Formula	Space group	System	Functional	Result
Pt1 Sc1	Cmcm	-	r2SCAN meta-GGA	hyperbolic spectral bandwidth Δ(ħω) 0.00 eV; ⟨ε2^inter⟩ (800–2500 nm) 36
Br2 Cl6 Fe1 Na6	Fm-3m	-	r2SCAN+U+rVV10	ΔEf -1.8 eV per atom
Ca1 In6 Te10	C2	-	r2SCAN+rVV10	dNN(In–Te) 2.74 angstrom; dNN(Ca–Te) 3.22 angstrom
Pd2 Sc2 Sn1	R-3m	119Sn Mössbauer spectroscopy	r2SCAN meta-GGA	δIS (Sn, rel. to CaSnO3 or SnO2) 1.46 mm/s; ΔEQ(Sn) 0.41 mm/s; EFG Vzz (Sn) -4.93 ×10²¹ V/m²; asymmetry parameter of the electric field gradient at Sn 0.00
ordered Y2Ge0.25Si0.75Te	R-3m	-	r2SCAN+rVV10	⟨ε2^inter⟩ (800–2500 nm) 13
Ce1 Hg1 K2 S4	P2/m	-	r2SCAN+rVV10	b-axis hole effective mass 0.50 m_e; effective mass of holes in a direction inclined at 13° to [101] 3.6 m_e; effective mass of holes in a direction inclined at 8° to [10−1] 16 m_e
Al1 Bi2 Na3	Ibam	-	r2SCAN shifted to the HSE06 gap+SOC	index of refraction for a-polarized light (589 nm) 3.16; refractive index along the b axis at 589 nm 3.83; c-axis refractive index at 589 nm 3.87
Ga6 Mn1 Ru5	Immm	-	r2SCAN meta-GGA	4p-projected electron count per Ga site in the occupied bands 2.1; EF-referenced center of mass of the occupied Ga 4p partial DOS -4.13 eV
Br4 I2 Tl2 U1	C2/m	-	r2SCAN+U	energy above hull (E_hull) 13 meV per atom; crystal density 5.74 g/cm³
Pd5 Sb2	C2/m	-	r2SCAN meta-GGA	dNN(Pd–Sb) 2.67 angstrom
At2 Ca1 H2	C2/m	-	r2SCAN+rVV10 shifted to the HSE06 gap	589 nm refractive index for polarization 13° off the c-axis 1.95; refractive index along the b axis at 589 nm 2.00; index of refraction at 13° to the a-axis for a wavelength of 589 nm 2.02
Ba1 Ga6 Zn1	P4/mmm	-	r2SCAN meta-GGA	4p-projected electron count per Ga site in the occupied bands 2.3; EF-referenced center of mass of the occupied Ga 4p partial DOS -3.43 eV
N1 O2 Sn1 Y1	P6_3cm	-	r2SCAN meta-GGA	basal-plane hole effective mass 6.0 m_e; hole eff. mass (c direction) 1.7 m_e
Cr1 S6 Ti3	R-3	-	r2SCAN meta-GGA	elastic constant C11 159 GPa; elastic constant C12 32.9 GPa; elastic constant C13 27.6 GPa; elastic constant C33 101 GPa; elastic constant C44 51.6 GPa; elastic constant C14 -1.1 GPa
LiRhSnO4	Imma	-	r2SCAN meta-GGA	dNN(Li–O) 2.00 angstrom; dNN(Rh–O) 2.06 angstrom; dNN(Sn–O) 2.06 angstrom
Mg2 Tb1	P6_3/mmc	-	r2SCAN meta-GGA	unscreened Drude plasma energy 3.19 eV; unscreened plasma energy (minimum over polarisation directions) 3.00 eV; lowest plasmon energy 11.40 eV; −ε1/ε2 at 633 nm 0.39; solar absorptance of an opaque sample 35 %; visible light transmittance of a 10 nm film 36 %